* sulvanite-type Cu₃VSe₄, started as Cmm2: DFT (PBEsol) calculated smallest direct gap 1.206 eV
* TlSe-type In₀.₅Ga₀.₅Se, +2.4% uniaxial strain along [110]: HSE06 hybrid DFT calculated smallest direct gap 0.381 eV, energy relative to the unstrained cell 1.459 meV/atom, uniaxial stress, positive in tension 0.733 GPa
* ordered In₀.₂₅Ga₀.₇₅P (P3m1, #156): HSE06 hybrid DFT calculated smallest direct gap 1.736 eV
* MgSc₂Se₂Te₂ (C2, #5): HSE03 calculated smallest direct gap 2.291 eV, hole mass (harmonic mean over directions) 1.529 m_e